VTiWSi₆ in P2 | DFT-r2SCAN | average distance from the V site to its 10 nearest neighbors: 2.607 Å